Q: What does PBEsol give for randomly placed B atoms on Si sites in CoSi (P2_13) (starting from ferromagnetic order, with defects on 24% of silicon positions, or 12.0 out of 100 sites in the crystal)?
A: The shortest distance from B to the nearest B is 1.78 Å, the shortest distance from B to the nearest Si is 2.40 Å, the shortest distance from B to the nearest Co is 1.98 Å, the shortest distance from Si to the nearest Si is 2.56 Å, the shortest distance from Si to the nearest Co is 2.19 Å and the shortest distance from Co to the nearest Co is 2.38 Å.